Q: What does r2SCAN+SOC give for the (001) surface of Sn2HgS3 (space group I4/mmm) (17.7 Å film) (remark: doubtful: it includes the strain energy of another functional's geometry)?
A: The specific surface energy is 0.22 J/m2.

Q: What does SevenNet-0 (machine-learned potential) give for the (110) surface of TiNb2V (space group F-43m) (4.5 Å film)?
A: The specific surface energy is 2.14 J/m2.

Q: What does WC give for the (100) surface of CdZnS2 (space group Pna21) (10.2 Å film) (remark: doubtful: it includes the strain energy of another functional's geometry)?
A: The specific surface energy is 0.49 J/m2.

Task: estimate the PBEsol result for a (100)-oriented Ti3PdAl2 surface (space group No. 65) (t_film = 5.7 Å).
Answer: specific surface energy 1.97 J/m2

Task: estimate the AM05 result for a (11-20)-oriented Ba5Sr2Au2 surface (space group No. 164) (t_film = 4.5 Å) (remark: doubtful: it includes the strain energy of another functional's geometry).
Answer: specific surface energy 0.61 J/m2

Task: estimate the PET-MAD-S 1.6 (machine-learned potential) result for a (10-10)-oriented ScAgSn surface (space group No. 186) (t_film = 7.9 Å).
Answer: specific surface energy 1.37 J/m2

Task: estimate the GAM result for a (100)-oriented Y2Sb surface (space group No. 129) (t_film = 11.0 Å) (remark: doubtful: it includes the strain energy of another functional's geometry).
Answer: specific surface energy 1.03 J/m2

Q: What does HSE06 give for a (100)-oriented Ge2C surface (space group No. 119) (t_film = 3.5 Å) (remark: doubtful: it includes the strain energy of another functional's geometry)?
A: The specific surface energy is 1.14 J/m2.

Task: estimate the r2SCAN result for a (10-11)-oriented Sc4S surface (space group No. 166) (t_film = 8.8 Å) (remark: doubtful: the cells may differ in a second way, such as a distortion that only some of them made, so their differences needn't come from the stated change).
Answer: specific surface energy 0.97 J/m2

Task: estimate the r2SCAN+SOC result for the (10-10) surface of Pd6SnSb2 (space group P-62m) (19.3 Å film).
Answer: specific surface energy 1.02 J/m2

Task: estimate the PBEsol result for a (100)-oriented Ta4AlGe surface (space group No. 97) (t_film = 6.2 Å).
Answer: specific surface energy 2.91 J/m2

Q: What does HISS+SOC give for a (101)-oriented Ru2ZnAl3 surface (space group No. 123) (t_film = 5.8 Å) (remark: doubtful: it includes the strain energy of another functional's geometry)?
A: The specific surface energy is 2.63 J/m2.

Q: What does WC give for a (110)-oriented CaLaPdAu surface (space group No. 216) (t_film = 12.7 Å) (remark: doubtful: it includes the strain energy of another functional's geometry)?
A: The specific surface energy is 0.85 J/m2.

Task: estimate the HISS result for a (110)-oriented Hf4MnRh3 surface (space group No. 123) (t_film = 9.1 Å) (remark: doubtful: it includes the strain energy of another functional's geometry).
Answer: specific surface energy 1.93 J/m2

Task: estimate the PET-OMat-S (machine-learned potential) result for a (001)-oriented HfPd4Au4 surface (space group No. 139) (t_film = 3.9 Å).
Answer: specific surface energy 1.33 J/m2

Q: What does SevenNet-0 (machine-learned potential) give for a (110)-oriented BaAs3 surface (space group No. 14) (t_film = 9.9 Å)?
A: The specific surface energy is 0.26 J/m2.

Task: estimate the LDA result for a (100)-oriented FeAsSe surface (space group No. 14) (t_film = 10.7 Å) (remark: doubtful: it includes the strain energy of another functional's geometry).
Answer: specific surface energy 1.47 J/m2

Task: estimate the r2SCAN result for a (110)-oriented MgTiAu4 surface (space group No. 123) (t_film = 9.6 Å).
Answer: specific surface energy 1.09 J/m2

Task: estimate the HSE06 result for a (100)-oriented BeAg2SnS4 surface (space group No. 82) (t_film = 11.3 Å).
Answer: specific surface energy 0.70 J/m2

Task: estimate the PBEsol result for a (100)-oriented FrK2NbO4 surface (space group No. 121) (t_film = 6.5 Å).
Answer: specific surface energy 0.31 J/m2

Q: What does EAM (force field) give for a (11-20)-oriented hcp gold surface (space group No. 194) (t_film = 5.7 Å)?
A: The specific surface energy is 1.46 J/m2.
In the lab, Au (Fm-3m) shows a mean surface energy of 1.39 J/m² (at melting point).

Q: What does r2SCAN give for a (101)-oriented Sr4Zn surface (space group No. 87) (t_film = 7.5 Å)?
A: The specific surface energy is 0.49 J/m2.

Q: What does r2SCAN+D3(BJ) give for a (010)-oriented InBNP surface (space group No. 8) (t_film = 7.5 Å) (remark: doubtful: the cells may differ in a second way, such as a distortion that only some of them made, so their differences needn't come from the stated change)?
A: The specific surface energy is -0.09 J/m2.

Q: What does MACE-MPA-0 (machine-learned potential) give for a (11-20)-oriented Ru2RhCo3 surface (space group No. 156) (t_film = 3.9 Å)?
A: The specific surface energy is 2.59 J/m2.